Calculated properties

Task: estimate the r2SCAN meta-GGA result for In$_2$Mg$_6$N [#225].
Answer: min. optical phonon freq. at Γ (imag. as negative) 89.74 1/cm